Calculations on the reaction CoH(tmeda)Cl* + H* → Co(tmeda)Cl* + H2* on Al/Co-terminated CoAl(110) (tmeda: tetramethylethylenediamine) with harmonic transition-state theory on rev-vdW-DF2 (remark: this method missed its lab check on barriers) yield a log10 of the reverse reaction rate per site in s⁻¹ at unit coverages and 300 °C of 7.1. With PBE0-D3(BJ), we obtain for the gas-phase reaction AsMe3 → AsMe2 + Me a BDE_298 of 266.8 kJ/mol and a reaction entropy at a temperature of 298 K and a pressure of 1 bar of 168 J/(mol K). Calculations on the reaction Zr(hfac)3* + F* + Hhfac(g) → Zr(hfac)4* + HF(g) at a top Zr atom (originally bonded to already come out onto the surface, 6.4 Å from its site, and has 6 F) on m-ZrO2(-111) fluorinated to 18.0 F per nm² (reconstructed surface, 1.33 nm² cell) with ωB97M-V//r²SCAN+rVV10 (remark: not checked against measurements; crowded by its periodic images; the surface has many rebuilt forms, and lower ones may exist; the surface is metastable, as it has a lower form) yield a reaction energy of the ligand's uptake of 0.60 eV. Calculations on the gas-phase ion-pair formation e⁻ + PCl2(SMe) → PCl2⁺ + SMe⁻ + e⁻ with ωB97M-V//ωB97X-D3(BJ) (remark: not checked against measurements) yield a thermochemical threshold Eth(0 K) of 9.38 eV.